Within r²SCAN+rVV10, the reaction OMe* → H2C=O* + H* (ligand's decomposition on a metal; following MeOH → OMe* + H) on bare Rh(111) facet (0.99 nm² surface cell) (remark: not checked against measurements; r2SCAN+rVV10's magnetism here may be an artefact) is found to have a reaction energy of -0.15 eV. the reaction Ni(EtCp)2* → Ni(EtCp)* + (EtCp)* on Ni/Si-terminated NiSi(010) (axes b < a < c) was studied in rev-vdW-DF2 (remark: this method puts whole depositions too far uphill), where its reaction energy (each species adsorbed separately) equals -2.55 eV.